Compound; Symmetry; System; Theory; Gravimetric O2 uptake in the first step [%]
Bi4GeTe7; P-3m1; -; r²SCAN+rVV10; 0.6
SeS2; C2; -; r²SCAN+rVV10; 44.7
K2SbAs3Te2; P1; -; r²SCAN+rVV10; 4.7
CsTlSe2; I4/mcm; -; r²SCAN+rVV10; 4.4
iodine azide; P2_1/m; -; r²SCAN; 23.7
ordered Cs0.5Na2.5As; Immm; -; r²SCAN+rVV10; 4.0
Rb2VO3; Cmcm; species: O2, start: crystal; r²SCAN+U; 1.8
RhIrTe4; Pmn2_1; -; r²SCAN; 11.9
nowackiite (Cu6Zn3As4S12); -; -; r²SCAN; 0.6
Te2S7; C2; -; r²SCAN+rVV10; 23.4
Rb3AsSe4; I-43m; -; r²SCAN+rVV10; 6.4
Er2NiSb2; P-4m2; -; r²SCAN; 5.0